| formula | case | functional | remark | result |
|---|---|---|---|---|
| OH-terminated α-cristobalite SiO2(101) with 4.9 single Si-OH groups per nm² | band of the symmetric C-H stretch of CH3 bonded to N (6 modes per cell) at the reacting site after the step Mg-O-H* + Hf(NMe2)4 → Mg-O-Hf(NMe2)3* + HNMe2 (earlier: MgCp2 binds at O-H and loses Cp as CpH, then H2O replaces the grafted group's Cp with OH, releasing CpH), slab model with a cell area of 1.6 nm² | r²SCAN+rVV10 | not checked against measurements; the product may have lower forms | infrared intensity I_⊥ (per cell, field perpendicular to the surface plane) 160 km/mol |
| (NH2 + H)/Si(100)-(2×1) with one pair on every dimer and all pairs oriented alike along the row | band of the rock of CH3 bonded to C (mixed with the C-C stretch of CH3 bonded to C; the higher in wavenumber of 2 such; 2 modes per cell) at the reacting site after the step N-H* + Hf(NEtMe)4 → N-Hf(NEtMe)3* + HNEtMe, slab model with a cell area of 1.2 nm² | GGA-PBEsol | not checked against measurements; the product may have lower forms; rough, from few k-points | I_IR per cell (in-plane, x + y) 7.7 km/mol |
| amorphous Si3N4 with 4.3 NH2 and 4.3 NH per nm² | band of the bend of NH bonded to two Si (the lower in wavenumber of 2 such; one mode per cell) at the reacting site before the step N-H* + Hf(NMe2)4 → N-Hf(NMe2)3* + HNMe2, 1.2 nm² cell | GGA-PBEsol | not checked against measurements; one small patch, and a learned potential made the glass | infrared intensity I_⊥ (per cell, field perpendicular to the surface plane) 4.6 km/mol |